DFT results

compound	space group	case	functional	result
ZnBeSe2	Pna21	-	r2SCAN meta-GGA	Ps 63.6 μC/cm²; upper limit of the energy barrier to polarisation reversal 215 meV per atom; potential-well depth of the polar phase (upper limit) 215 meV per atom; upper bound on the theoretical polarization switching field 38.6 MV/cm; energy difference ΔE (non-polar reference minus polar structure) 215 meV per atom
Al3AsTe3	Cm	at 300 K	r2SCAN+rVV10	lattice thermal conductivity 7.8 W/m·K; isotope-pure lattice thermal conductivity (LTC) 8.2 W/m·K; phonon thermal conductivity for a grain size of 100 nm 4.8 W/m·K; phononic thermal diffusivity 5.9 mm²/s; ρc_v 1.32 MJ/(m³ K); specific-heat-weighted anharmonic phonon linewidth in percent of frequency 0.59
BiCo₂BP₂O₁₀	P2₁/m	-	r2SCAN+U	magnetization M 0.0 μB/atom
Sn₃PS₄F₃	R3	-	r2SCAN meta-GGA	wavenumber of the highest-lying longitudinal polar phonon 561 cm^-1